Computed values

NiAg4Al5 (space group Pm), neutral Al vacancy (site 4 of 5), 40-atom cell | optB86b-vdW | D(E) averaged from about 0.4 eV below to about 0.4 eV above E$_{F}$ 0.304 states/eV per atom
orthorhombic SrSb$_{2}$Se$_{4}$ (space group Fdd2) | HSE | computed largest energy gap near the Fermi level 1.830 eV | computed ε(lowest unoccupied) − ε(highest occupied) 1.830 eV
tetragonal MgHf$_{2}$Ni$_{2}$ (space group P4/mbm), (100) face, 10.8 Å thick | rMS-RPBEl | D(E) averaged from about 0.2 eV below to about 0.2 eV above E$_{F}$ 0.798 states/eV per atom
hexagonal Mg$_{6}$CoSn$_{2}$ (space group P-62m), Mg-site Al (13-fold site), 1 out of 18 | r2SCAN+rVV10 (remark: doubtful) | energy of substitution 0.2 eV
hexagonal Zr$_{2}$TiNbN$_{4}$ (space group P-6m2), neutral N monovacancy (7-fold site), simulation box of 72 atoms | HISS | D(E) averaged from about 0.4 eV below to about 0.4 eV above E$_{F}$ 0.268 states/eV per atom
tetragonal Ba$_{2}$SrMg (space group P4/mmm), Mg-site Ca, 1 out of 8 | r2SCAN+SOC | D(E) averaged from about 0.4 eV below to about 0.4 eV above E$_{F}$ 1.226 states/eV per atom
Sc3As2S (space group Immm), (010) surface, 10.7 Å film | r2SCAN+rVV10 | E$_{vac}$ − E$_{F}$ 3.5 eV
tetragonal PtCu$_{2}$ (space group I4$_{1}$/amd) | HSE12s | computed E$_{g}$ 0.0 eV